First-principles data

compound & system & theory & remark & result \\
\hline
an isolated pair of neutral Co and Y atoms & lowest electronic state found, relative to the separate atoms & scalar-relativistic Hartree-Fock & not checked against measurements & interaction potential at an internuclear distance of 1.2 Å 40.91 eV; interaction potential at an internuclear distance of 1.3 Å 26.54 eV; interaction potential at an internuclear distance of 1.4 Å 17.95 eV; interaction potential at an internuclear distance of 1.5 Å 13.01 eV; interaction potential at an internuclear distance of 1.6 Å 10.20 eV; interaction potential at an internuclear distance of 1.8 Å 6.031 eV \\
nickel–tantalum neutral-atom pair in isolation & lowest state found, referenced to the free atoms & scalar-relativistic CCSD(T) & not checked against measurements; less sure, as one determinant describes the pair poorly & interaction potential at an internuclear distance of 0.8 Å 390.1 eV; interaction potential at an internuclear distance of 0.9 Å 223.6 eV \\
germanium–tantalum neutral-atom pair in isolation & lowest state found, referenced to the free atoms & scalar-relativistic PBE0 & not checked against measurements & interaction potential at an internuclear distance of 0.35 Å 8107.3 eV; interaction potential at an internuclear distance of 0.4 Å 5480.9 eV; interaction potential at an internuclear distance of 0.45 Å 3841.9 eV; interaction potential at an internuclear distance of 0.5 Å 2761.9 eV; interaction potential at an internuclear distance of 0.6 Å 1466.7 eV; interaction potential at an internuclear distance of 0.7 Å 802.0 eV \\
chromium–yttrium neutral-atom pair in isolation & lowest state found, referenced to the free atoms & scalar-relativistic r2SCAN & not checked against measurements & interaction potential at an internuclear distance of 0.25 Å 9693.1 eV; interaction potential at an internuclear distance of 0.3 Å 6430.6 eV; interaction potential at an internuclear distance of 0.35 Å 4317.7 eV; interaction potential at an internuclear distance of 0.4 Å 2972.1 eV; interaction potential at an internuclear distance of 0.45 Å 2128.5 eV; interaction potential at an internuclear distance of 0.5 Å 1565.0 eV \\